First-principles data

Task: estimate the a collision-limit estimate on ωB97M(2)//PBE0-D3(BJ) result for the gas-phase reaction WF(OH)5 → WF(OH)4 + OH (remark: not checked against measurements).
Answer: upper limit of log10 k∞ (k∞ in s⁻¹) at 200 °C -19.7, upper limit of log10 k∞ (k∞ in s⁻¹) at 300 °C -13.2 and upper limit of log10 k∞ (k∞ in s⁻¹) at 400 °C -8.6

Q: What does r2SCAN+rVV10 give for gallium-doped wurtzite Zn0.67Mg0.33O (12.5% of the cation sites) with 6.25% compensating cation vacancies (no applied stress, one SQS realization with cell contents Zn23Mg16Ga6O48)?
A: The mean qB(Zn) is 1.28 e, the mean qB(Mg) is 1.74 e, the mean qB(Ga) is 1.92 e and the mean qB(O) is -1.43 e.

Q: What does scalar-relativistic r2SCAN give for an isolated pair of neutral As and Ru atoms (lowest electronic state found, relative to the separate atoms) (remark: not checked against measurements)?
A: The energy relative to the separated atoms at R = 0.3 Å is 9078.0 eV, the energy relative to the separated atoms at R = 0.35 Å is 6058.2 eV, the energy relative to the separated atoms at R = 0.4 Å is 4219.6 eV, the energy relative to the separated atoms at R = 0.45 Å is 3057.7 eV, the energy relative to the separated atoms at R = 0.5 Å is 2194.9 eV and the energy relative to the separated atoms at R = 0.6 Å is 1160.5 eV.

Q: What does PBEsol ΔSCF on r2SCAN+rVV10 geometries give for a surface O atom (bonded to H, Ga and In; level with the adsorbate-free surface's top heavy atom) beside reacted HCOOH (split into CHO2 (on In and Zn) and H (on O)) on bare amorphous InGaZnO4 (coverage 0.86 per nm²) (remark: its lab check passed, but had no case like this; one small patch, and a learned potential made the glass; other products may be lower)?
A: The O 1s XPS peak position on a binding-energy scale zeroed at the adsorbate-free surface's vacuum level and calibrated with one measured line is 538.59 eV and the O 1s CLS relative to the substrate component is 2.51 eV.